Q: What does PW6B95-D3(BJ)//ωB97X-D3(BJ) give for the gas-phase ligand exchange SiCl(CH3)3 + GeH4 → SiHCl(CH3)2 + GeH3CH3 (remark: not checked against measurements)?
A: The heat of reaction ΔH at 298 K is 23.8 kJ mol⁻¹.

Task: estimate the DFT (r2SCAN) result for an In atom (neighbours O at 2.09, 2.09, 2.18, 2.26, 2.28 and 2.32 Å; nearest metal Ga at 3.03 Å; 2.67 Å from the defect) at an O vacancy (charge +2; the missing O was bonded to 2 In and 2 Ga; nearest metals Ga at 2.0 Å, Ga at 2.1 Å, In at 2.6 Å, In at 2.7 Å and In at 3.6 Å) in amorphous ternary oxide containing indium and gallium in a mole ratio of 3 to 1 (remark: not checked against measurements; a learned potential made the glass; without the cell's charged background, about 0.2 eV higher per unit of positive charge; with the core hole its sign may differ).
Answer: initial-state In 1s binding energy relative to the average for indium in the defect-free film 0.17 eV and change in the atom's initial-state In 1s binding energy on introducing the defect 0.25 eV

Task: estimate the DD-PBE0 on HSE06 geometries result for the point defect Ta(Hf) in ordered Hf₀.₅Zr₀.₅O₂ (space group Pc, monoclinic) (polar orthorhombic phase, Hf and Zr in alternate (001) planes, charge 0, spin 1/2, about C1 symmetry, nucleus: Zr with 7 O at 2.04 to 2.26 Å, 3.46 Å from the atom with the most spin) (remark: not checked against measurements).
Answer: ⁹¹Zr nuclear quadrupole coupling constant (NQCC) 18.5 MHz

Task: estimate the DFT (r2SCAN) result for a Zn atom (bonded to 5 O; 3.46 Å from the defect) at an O vacancy holding one H (charge -1; as H on metal; the missing O was bonded to 2 Ga and 1 Zn; nearest metals Zn at 1.7 Å, Ga at 1.7 Å, Ga at 2.1 Å, Zn at 3.4 Å and Ga at 3.5 Å) in amorphous Ga-Zn oxide (Ga:Zn = 1:1) (remark: not checked against measurements; a learned potential made the glass; metals trap two of the electrons; without the cell's charged background, about 0.2 eV higher per unit of positive charge; with the core hole its sign may differ).
Answer: initial-state Zn 1s binding energy relative to the average for zinc in the defect-free film -0.86 eV and change in the atom's initial-state Zn 1s binding energy on introducing the defect -0.01 eV

Q: What does ωB97X-D3(BJ) give for the gas-phase silylation Hf(N(CH3)2)4 + SiH2Cl2 → Hf(N(CH3)2)3(SiHCl2) + HN(CH3)2?
A: The singlet TS entropy with respect to the isolated reactants (step 2 of 2, 298 K, 1 bar) is -208.1 J/(mol K) and the zero-point correction to the barrier measured from the separated reactants for step 2 of 2 on the singlet pathway is 20.3 kJ mol⁻¹.

Q: What does DFT (r2SCAN) give for the point defect Na(Bi) in Aurivillius-phase SrBi₂Ta₂O₉ (space group Cmc2₁, orthorhombic) (remark: this charge state isn't settled)?
A: The minimum Na–O interatomic distance in charge state +3 is 2.26 angstrom, the distance of the Na atom from the lattice site, charge +3 is 1.07 angstrom, the minimum Na–O interatomic distance in charge state +1 is 2.33 angstrom, the distance of the Na atom from the lattice site, charge +1 is 0.68 angstrom, the minimum Na–O interatomic distance in charge state -2 is 2.32 angstrom and the distance of the Na atom from the lattice site, charge -2 is 0.05 angstrom.

Task: estimate the LDA on PBEsol geometries result for randomly distributed Ta_W substitutional defects in WC (tungsten carbide) (space group P6̄m2, hexagonal) (defect-to-lattice-site ratio 11.8:100, corresponding to 24% of the tungsten positions).
Answer: DOS at E_F 0.36 states/(eV atom)

Task: estimate the optB86b-vdW on r2SCAN geometries result for Ir on Ta's site in TaSi2 (space group P6222) (remark: not checked against measurements).
Answer: solution energy of Ir relative to bulk Ir and bulk Ta 1.29 eV

Task: estimate the TASK result for a Si vacancy near the interface of Si2N2O on Si(001) (0.9 Å into the Si from interface 2, at a site bonded to 1 N + 1 O + 2 Si) (remark: one site in one model; its rebonding leaves an atom further out short of a bond; a broken-symmetry spin state; the same calculation in HSE06 missed its lab check).
Answer: Hubbard U of the defect level, U_eff, with q = +1 as the middle charge state 0.30 eV

Q: What does PBEsol ΔSCF on r2SCAN+rVV10 geometries give for a C atom (in CH2O; bonded to H and O, and to 3 Ta of the surface) of reacted HCOOH (split into CH2O (on Ta) and O (on Ta)) on bare θ-TaN(0001), ending in Ta (coverage 1.12 per nm²) (remark: not checked against measurements; the surface is metastable, as it has a lower form; other products may be lower)?
A: The E_B(C 1s) + φ(adsorbate-free surface) − E_B(C 1s of gaseous HCOOH, site bonded to H and 2 O) is -5.77 eV.

Task: estimate the ωB97X-D3(BJ) result for the transition state of the gas-phase abstraction Nb((CH3)3CN)(N(CH3)2)3 + CH3 → Nb(CH3C(CH2)(CH3)N)(N(CH3)2)3 + CH4 (doublet reaction channel).
Answer: C···H separation in the bond undergoing cleavage 1.33 angstrom, Mayer bond index of the breaking C···H bond 0.51, d(C–H) of the forming bond 1.36 angstrom and Mayer bond order of the incipient C···H bond 0.55

Q: What does HSE06 on r2SCAN geometries give for an In atom (bonded to 6 O; 3.90 Å from the defect) at an O vacancy holding one H (charge +1; as H on metal; the missing O was bonded to 2 In and 1 Ga; nearest metals Ga at 1.7 Å, In at 2.2 Å, In at 2.3 Å, In at 3.6 Å and In at 3.7 Å) in amorphous In-Ga oxide (In:Ga = 1:1) (remark: such values missed their lab check, which had only other elements; a learned potential made the glass)?
A: The C_Q(¹¹⁵In) is -210 MHz.

Q: What does LDA on r2SCAN+rVV10 geometries give for a free-standing (101) film of 6 cation layers cut from tetragonal (P42/nmc) ZrO2 (indexed on a 3.6 × 3.6 × 5.2 Å cell, bare, doped with 1 Ce for Zr per 45 Å² cell, dopants in the second cation layer) (remark: not checked against measurements)?
A: The solution energy per Ce, taking up fluorite CeO₂ and giving off monoclinic ZrO₂ is 0.260 eV per Ce and the doping-induced change in the vacuum level difference (dopant-side surface minus opposite surface) is 0.00 eV.

Q: What does PBEsol on HSE06 geometries give for the Fe(Ga)–Sc(Ga) center in GaN (gallium nitride) (charge +1, spin 2, about C1 symmetry, nucleus: Ga with 4 N at 1.93 to 2.00 Å, 3.18 Å from the atom with the most spin)?
A: The ⁶⁹Ga quadrupole coupling constant is 18.2 MHz and the net spin within the atom's Voronoi cell is 0.014 electrons.

Task: estimate the r2SCAN+rVV10 on rev-vdW-DF2 geometries result for an ordered monolayer of the phosphonic acid C4H11O3P (R-PO(OH)2 → RPO3H* + ½ H2, R = butyl) on pristine (111) facet of Al (molecular coverage 4.84 nm⁻², 1 per periodic cell) (remark: this kind of calculation missed its lab check; such changes were mostly too negative; a thicker slab binds a little more weakly).
Answer: work function change upon coating -2.27 eV

Task: estimate the rev-vdW-DF2 result for the reaction CO2* → CO* + O* on Ru(10-15) precovered with 8.9 O per nm² (1.35 nm² cell) (remark: not checked against measurements; the layer rearranges into a higher form than its reference, and a lower one may exist; the search may have missed a lower arrangement of the layer).
Answer: reaction energy with each species adsorbed separately 0.15 eV